AgCuAl in F$\bar{4}$3m, on the lattice of RuCuAl / DFT-PBEsol / mean nearest-neighbour (NN) spacing: 2.429 Å / mean bond length between the Ag site and its 4 nearest neighbours: 2.429 Å
Mg$_{3}$PbSe$_{4}$ in P$\bar{4}$3m, on the lattice of Mg3HgSe4 / DFT-PBEsol / mean nearest-neighbour (NN) spacing: 2.561 Å / mean bond length between the Pb site and its 4 nearest neighbours: 2.832 Å
Ge$_{3}$Si in P$\bar{4}$m2, +3% biaxial strain in the (001) plane, other dimensions held / DFT (r2SCAN) / mean nearest-neighbour (NN) spacing: 2.469 Å / min. Ge–1NN distance: 2.459 Å / longest Ge bond length in the first coordination shell: 2.497 Å
LaIn$_{2}$ in P6$_{3}$/mmc, on the lattice of SrIn2 / DFT-PBEsol / mean nearest-neighbour (NN) spacing: 3.080 Å / mean bond length between the La site and its 14 nearest neighbours: 3.570 Å
LuNi2Sn in Fm-3m, on the lattice of LuPd2Sn / DFT-PBEsol / mean nearest-neighbour (NN) spacing: 2.868 Å / mean bond length between the Ni site and its 8 nearest neighbours: 2.868 Å
InAl$_{2}$P$_{2}$As in I$\bar{4}$m2, on the lattice of GaAl2P2As / DFT-PBEsol / mean nearest-neighbour (NN) spacing: 2.359 Å / mean bond length between the In site and its 4 nearest neighbours: 2.467 Å
HfNbC$_{2}$ in P4/mmm, on the lattice of TaNbC2 / DFT-PBEsol / mean nearest-neighbour (NN) spacing: 2.222 Å / mean bond length between the Hf site and its 6 nearest neighbours: 2.223 Å
Ti$_{2}$HfC$_{3}$ in I4/mmm, on the lattice of Ti2VC3 / DFT-PBEsol / mean nearest-neighbour (NN) spacing: 2.058 Å / mean bond length between the Hf site and its 6 nearest neighbours: 2.135 Å